Computed values

r2SCAN meta-GGA predicts that triclinic InScSiGeO7 (No. 1) (remark: doubtful: it includes the strain energy of another functional's geometry) has an energy of mixing from ScInSi2O7 and ScInGe2O7 in the C2 structure of 6.313 meV/atom.